Computed values

With ωB97X-D3(BJ), we obtain for gaseous GeBr3I⁺ (doublet, cation of: tribromoiodogermane) a highest Hirshfeld spin population on one Br atom of 0.32 and a Hirshfeld spin population on the I atom of 0.68.

With ωB97X-D3(BJ), we obtain for gaseous InBr3(SMe2)⁻ (doublet, anion of: tribromo(dimethyl sulfide)indium) a highest Hirshfeld spin population on one Br atom of 0.16 and a Hirshfeld spin population on the dimethyl sulfide ligand of 0.01.